HSE06+D3 predicts that HfI<sub>2</sub>Cl<sub>2</sub> in P2/c has a ΔE<sub>f</sub> of -1.51 eV atom⁻¹.
r2SCAN predicts that ZnBaGeSe<sub>4</sub> in I222 has a ΔE<sub>f</sub> of -1.12 eV atom⁻¹.